r2SCAN+rVV10 gives the reaction Ir(hfac)2* → Ir(hfac)2(g) at the added Ir atom (originally bonded to 3 Ir) on adatom on Ir(111) (1.59 nm² cell) (remark: not checked against measurements) an etch product desorption energy of 4.68 eV.
r2SCAN+rVV10 gives the reaction InCl3(N2H4)* + 3 H* (on O) → In vacancy holding 3 H + InCl3(N2H4)(g) at a top In atom (originally bonded to 5 O) on bare bixbyite In2O3(111) surface (1.78 nm² cell) (remark: not checked against measurements; a state may be metastable; the last uptake includes an O atom's return to its site) an etch product desorption energy of 3.10 eV.
HSE06-D3(BJ)//r2SCAN+rVV10 gives the reaction Sc(TMEDA)* + 3 F* → Sc vacancy + ScF3(TMEDA)(g) (TMEDA = tetramethylethylenediamine) at a top Sc atom (originally bonded to 5 F) on ScF3(100) surface at its five-coordinated site (1.62 nm² cell) (remark: not checked against measurements; the vacancy's form may be peculiar to r2SCAN+rVV10) an etch product desorption energy of 5.63 eV.
RPBE//r2SCAN+rVV10 predicts that the reaction HfCl2* + 2 F* → Hf vacancy + HfF2Cl2(g) at a top Hf atom (originally bonded to 5 F and 1 O) on amorphous HfO2 with 6.7 F/nm² (1.19 nm² cell) (remark: not checked against measurements; a state may be metastable; one patch of a glass that a learned potential made; the surface is metastable, as it has a lower form) has an etch product desorption energy of 1.17 eV.
rev-vdW-DF2//r2SCAN+rVV10 gives the reaction Al(HCOO)* + 2 F* → Al vacancy + AlF2(HCOO)(g) at a top Al atom (originally bonded to 4 F and 2 O) on AlOF in amorphous form (in a rebuilt form of the surface, 1.39 nm² cell) (remark: not checked against measurements; one site of one small amorphous model) an etch product desorption energy of 5.15 eV.
r2SCAN+rVV10 predicts that the reaction Al(py)2* + 3 F* → Al vacancy + AlF3(py)2(g) (py = pyridine) at a top Al atom (originally bonded to 3 F and 3 O) on α-Al2O3(0001) slab with a fluorinated surface holding 10.2 F per nm² (in a rebuilt form of the surface, 1.37 nm² cell) (remark: not checked against measurements; a state may be metastable; the starting site has a lower form; the surface has many rebuilt forms, and lower ones may exist) has an etch product desorption energy of 5.14 eV.
rev-vdW-DF2//r2SCAN+rVV10 predicts that the reaction Zr(OiPr)2* + 2 F* → Zr vacancy + ZrF2(OiPr)2(g) at a top Zr atom (originally bonded to 6 F) on β-ZrF4 (100) surface (1.54 nm² cell) (remark: not checked against measurements; a state may be metastable) has an etch product desorption energy of 3.28 eV.
RPBE//r2SCAN+rVV10 predicts that the reaction Y(acac)3* → Y vacancy + Y(acac)3(g) at a top Y atom (originally bonded to 8 F) on YF3(010) (1.66 nm² cell) (remark: not checked against measurements; a state may be metastable) has an etch product desorption energy of -1.08 eV.
r2SCAN+rVV10 gives the reaction Ni(CH3)* + Cl* → NiCl(CH3)(g) at the added Ni atom (originally bonded to 4 Cl) on NiCl2(10-14) plus one NiCl2 unit (1.44 nm² cell) (remark: not checked against measurements; another spin state is close in energy) an etch product desorption energy of 1.58 eV.
HSE06-D3(BJ)//r2SCAN+rVV10 gives the reaction ZnCl2(NH3)2* + 2 H* (on O) → Zn vacancy holding 2 H + ZnCl2(NH3)2(g) at a top Zn atom (originally bonded to 3 O) on bare (10-10) surface of wurtzite ZnO (1.34 nm² cell) (remark: not checked against measurements; a state may be metastable) an etch product desorption energy of 3.79 eV.
RPBE//r2SCAN+rVV10 gives the reaction Li(hfac)* → Li vacancy + Li(hfac)(g) at a top Li atom (originally bonded to 5 F) on LiF(100) facet (1.18 nm² cell) (remark: not checked against measurements) an etch product desorption energy of 1.11 eV.
rev-vdW-DF2//r2SCAN+rVV10 gives the reaction SnH3* + F* → Sn vacancy + SnH3F(g) at a top Sn atom (originally bonded to 5 O and 1 F) on fluorinated rutile SnO2(110), with 9.3 F per nm² (1.29 nm² cell) (remark: not checked against measurements; a state may be metastable; sensitive to the slab's thickness) an etch product desorption energy of 1.38 eV.
HSE06-D3(BJ)//r2SCAN+rVV10 gives the reaction Mg(hfac)2* → Mg vacancy + Mg(hfac)2(g) at a top Mg atom (originally bonded to 5 F) on MgF2(110) facet (1.58 nm² cell) (remark: not checked against measurements; a state may be metastable) an etch product desorption energy of 3.98 eV.
RPBE//r2SCAN+rVV10 gives the reaction Ga(hfac)3* + 3 H* (on O) → Ga vacancy holding 3 H + Ga(hfac)3(g) at a top Ga atom (originally bonded to 3 O) on β-Ga2O3 (010), clean surface (1.37 nm² cell) (remark: not checked against measurements; crowded by its periodic images; the surface is metastable, as it has a lower form) an etch product desorption energy of -1.02 eV.
r2SCAN+rVV10 predicts that the reaction Zr(acac)3* + F* → Zr vacancy + ZrF(acac)3(g) at a top Zr atom (originally bonded to 6 F) on β-ZrF4 (100) surface (1.54 nm² cell) (remark: not checked against measurements; a state may be metastable; crowded by its periodic images) has an etch product desorption energy of 4.46 eV.
r2SCAN+rVV10 predicts that the reaction Mo(HCOO)2* → Mo(HCOO)2(g) at the added Mo atom (originally bonded to 4 Mo) on adatom on Mo(110) (1.75 nm² cell) (remark: not checked against measurements; a state may be metastable) has an etch product desorption energy of 6.17 eV.
RPBE//r2SCAN+rVV10 predicts that the reaction Al(C2H5)* + 2 F* → AlF2(C2H5)(g) at the added Al atom (originally bonded to 5 F) on α-AlF3(01-12) with one added AlF3 unit (1.92 nm² cell) (remark: not checked against measurements) has an etch product desorption energy of 1.72 eV.
r2SCAN+rVV10 gives the reaction Hf(C2H5)* + 3 F* → Hf vacancy + HfF3(C2H5)(g) at a top Hf atom (originally bonded to 6 F) on HfF4(100) (1.52 nm² cell) (remark: not checked against measurements) an etch product desorption energy of 3.82 eV.
HSE06-D3(BJ)//r2SCAN+rVV10 gives the reaction Zr(HCOO)* + 3 F* → Zr vacancy + ZrF3(HCOO)(g) at a top Zr atom (originally bonded to already come out onto the surface, 6.4 Å from its site, and has 6 F) on fluorinated m-ZrO2(-111) with 18.0 F/nm² (in a rebuilt form of the surface, 1.33 nm² cell) (remark: not checked against measurements; includes a rearrangement of the surface; the surface has many rebuilt forms, and lower ones may exist; the surface is metastable, as it has a lower form) an etch product desorption energy of 3.04 eV.
rev-vdW-DF2//r2SCAN+rVV10 predicts that the reaction Cu(TMEDA)* + I* → Cu vacancy + CuI(TMEDA)(g) (TMEDA = tetramethylethylenediamine) at a top Cu atom (originally bonded to 3 I) on CuI(110) (1.52 nm² cell) (remark: not checked against measurements; includes a rearrangement of the surface; the vacancy's form may be peculiar to r2SCAN+rVV10) has an etch product desorption energy of 2.32 eV.
HSE06-D3(BJ)//r2SCAN+rVV10 predicts that the reaction CuBr* + Cl* → Cu vacancy + CuClBr(g) at a top Cu atom (originally bonded to 4 Cl) on CuCl2(001) facet (1.67 nm² cell) (remark: not checked against measurements; a lower magnetic state may exist; its electronic state is in doubt) has an etch product desorption energy of 3.68 eV.
ωB97M-V//r2SCAN+rVV10 predicts that the reaction Ti(hfac)4* + 4 H* (on O) → Ti vacancy holding 4 H + Ti(hfac)4(g) at a top Ti atom (originally bonded to 5 O) on (110) face of rutile TiO2 without adsorbates (1.15 nm² cell) (remark: not checked against measurements; crowded by its periodic images; sensitive to the slab's thickness) has an etch product desorption energy of 2.68 eV.
HSE06-D3(BJ)//r2SCAN+rVV10 gives the reaction Hf(hfac)2* + 2 F* → Hf vacancy + HfF2(hfac)2(g) at a top Hf atom (originally bonded to already come out onto the surface, 6.3 Å from its site, and has 6 F) on fluorinated m-HfO2(-111) with 18.3 F/nm² (in a rebuilt form of the surface, 1.31 nm² cell) (remark: not checked against measurements; crowded by its periodic images; the surface has many rebuilt forms, and lower ones may exist; the surface is metastable, as it has a lower form) an etch product desorption energy of 3.46 eV.
rev-vdW-DF2//r2SCAN+rVV10 gives the reaction Hf(hfac)* + 3 F* → Hf vacancy + HfF3(hfac)(g) at a top Hf atom (originally bonded to 6 F) on HfOF2 in amorphous form (1.39 nm² cell) (remark: not checked against measurements; a state may be metastable; one site of one small amorphous model) an etch product desorption energy of 2.38 eV.